First-principles data

We ran r2SCAN on CuSnZn2O4 (space group Pmm2) and found that its ρ_calc is 5.619 g/cm^3, its mean nearest-neighbour distance is 1.968 Å, its unit-cell parameter a is 3.379 Å, its b lattice parameter is 6.894 Å, its unit-cell edge length c is 4.783 Å and its mean distance d_avg of the 4 nearest atoms from the Cu site is 1.982 Å.
We ran PBEsol on GaInNd2 (space group P4/mmm) (fixed La2InGa cell) and found that its mean nearest-neighbour distance is 3.252 Å and its mean distance d_avg of the 14 nearest atoms from the Nd site is 3.513 Å.
When GaMn2NRu (space group P4/mmm) is calculated with PBEsol, the unit-cell parameter a is 3.723 Å, the unit-cell edge length c is 4.024 Å, the ρ_calc is 8.770 g/cm^3 and the mean nearest-neighbour distance is 2.046 Å.
We ran r2SCAN on Ag3S4TlZr (space group P-43m) (biaxially strained by -0.5% in the (001) plane) (remark: doubtful) and found that its electron effective mass m* is 0.66 mₑ.
We ran HSE06 on CdHg2Zn2Se5 (space group R3m) and found that its calculated bandgap energy is 0.67 eV.
When AlAs5In5N (space group Cm) is calculated with PET-OMat-S (machine-learned potential), the bulk modulus K is 55 GPa.
We ran TM on MoTaV (space group Imma) ([010]–[001] shear strain: +1.2%) and found that its near-Fermi-level density of states (DOS, window half-width ≈ 0.2 eV) is 0.469 states/eV per atom.
When Co2Ni2SnU (space group Imm2) (+3.6% biaxial strain in (100), no Poisson relaxation) is calculated with PBEsol (remark: doubtful), the mean nearest-neighbour distance is 2.572 Å, the shortest Sn–neighbor distance in the first coordination shell is 2.855 Å and the d_max from Sn to its first coordination shell is 3.069 Å.
We ran r²SCAN+D3(BJ) on O3Te (space group Ama2) (remark: doubtful) and found that its directionally averaged hole effective mass (harmonic mean) is 2.562 mₑ.
We ran r2SCAN on MoO6Sr3 (space group P21/c) (biaxially strained by -1% in the (100) plane) and found that its strain energy is 1.535 meV/atom and its mean in-plane stress (negative in compression) is -1.489 GPa.
When WPt7 (space group I4/mmm) is calculated with LAK, the mean atomic volume is 16.0 Å3/atom.
We ran GFN1-xTB (tight binding) on CoSi2 (space group P6/mmm) and found that its relative energy vs. the I4/mcm polymorph is 269.4 meV/atom.
We ran PBEsol+D3 on Cu2GeHgSTe3 (space group Cm) and found that its near-Fermi-level density of states (DOS, window half-width ≈ 0.2 eV) is 0.076 states/eV per atom.
We ran PBEsol+DMFT on Fe2Co2Ni5 (space group C2/m) and found that its largest screened d-shell local moment in the paramagnetic phase is 2.174 μ_B and its largest instantaneous d-shell moment m_inst is 2.552 μ_B.
We ran PET-OMat-S (machine-learned potential) on AsBePSn (space group I212121) (remark: without LO-TO splitting) and found that its highest optical phonon frequency at Γ is 542 cm^-1.
When AgBaO4Sb (space group P-42c) is calculated with SevenNet-0+D3(BJ) (machine-learned potential), the elastic stiffness constant C11 is 40.13 GPa, the elastic stiffness constant C12 is 29.61 GPa, the elastic stiffness constant C13 is 33.70 GPa, the elastic stiffness constant C33 is 43.74 GPa and the elastic stiffness constant C44 is -10.05 GPa.
We ran GW (G0W0@r²SCAN) on Ca2Hf2S3O3 (space group Fmm2) and found that its calculated minimum direct energy gap is 3.216 eV.
We ran PBEsol on AgCo4Ru5 (space group P4/mmm) (fixed Co4AgAl5 cell) and found that its mean nearest-neighbour distance is 2.477 Å and its mean first-shell distance at the Ru site is 2.464 Å.
When Al2CuPtTi2 (space group P-6m2) (-2.4% [1-100] uniaxial strain) is calculated with r2SCAN, the mean atomic volume is 14.8 Å3/atom.
When GaLi3N2 (space group Ia-3) (-3% biaxial strain in (110), no Poisson relaxation) is calculated with PBEsol, the total (electronic + ionic) dielectric constant is 10.4.
When CrLiTe2 (space group P-3m1) (↑↑↓ spin order) is calculated with HSE06, the magnetic moment per atom is 0.25 μB/atom.
When AuFe2Pd6 (space group Fmmm) (ferromagnetic (100) sheets with alternating magnetization) is calculated with r²SCAN-L, the magnetic moment per atom is 0.00 μB/atom.
When L12 AlCo3 (biaxially strained by -1.5% in the (001) plane) is calculated with LDA, the near-Fermi-level density of states (DOS, window half-width ≈ 0.2 eV) is 1.788 states/eV per atom, the avg. Fermi velocity vF is 1.574 10⁵ m/s, the spin polarization P close to the Fermi level is -53.98 %, the highest spin magnetic moment among all atomic sites is 1.185 μ_B, the MCA energy (positive for easy-axis anisotropy) is -0.041 meV/atom and the Ku is -0.609 MJ/m³.
When TiSn (space group P63/mmc) is calculated with PET-OMAD-S (machine-learned potential) (remark: without LO-TO splitting), the highest optical phonon frequency at Γ is 286 cm^-1.
We ran MACE-MPA-0 (machine-learned potential) on Ag3Cu4Rh (space group I4/mmm) and found that its lowest zone-center optical phonon frequency (negative if imaginary) is 91.32 cm^-1.
When C6H11AuCl2S3 (space group P212121) (uniaxial [001] strain of +2%, laterally clamped) is calculated with BEEF-vdW, the directionally averaged hole effective mass (harmonic mean) is 5.120 mₑ.
We ran HSE03 on Co2Ni3Pt2 (space group C2/m) (remark: doubtful: it relaxed to a cell whose proportions differ from the given one's by over 8%) and found that its magnetic moment per atom is 1.08 μB/atom.
When AlGa2In2Sb5 (space group C2) is calculated with HSE06, the mean atomic volume is 31.3 Å3/atom.
When Ag5Mg4Zr (space group P4/mmm) is calculated with LDA, the near-Fermi-level density of states (DOS, window half-width ≈ 0.2 eV) is 0.484 states/eV per atom.
When MoNi (space group Pm-3m) is calculated with r²SCAN+SOC, the near-Fermi-level density of states (DOS, window half-width ≈ 0.2 eV) is 1.473 states/eV per atom.
We ran r2SCAN on AsK2Li4Sb (space group Pmm2) and found that its unit-cell parameter a is 4.594 Å, its b lattice parameter is 6.891 Å, its unit-cell edge length c is 6.408 Å, its ρ_calc is 2.477 g/cm^3, its mean nearest-neighbour distance is 2.800 Å and its shortest K–neighbor distance in the first coordination shell is 3.386 Å.
When Ag2Nb (space group P6/mmm) ([0001]–[1-100] shear strain: +2.25%) is calculated with HSE06, the near-Fermi-level density of states (DOS, window half-width ≈ 0.2 eV) is 0.208 states/eV per atom, the avg. Fermi velocity vF is 6.512 10⁵ m/s, the strain energy is 1.122 meV/atom and the shear stress τ is 0.905 GPa.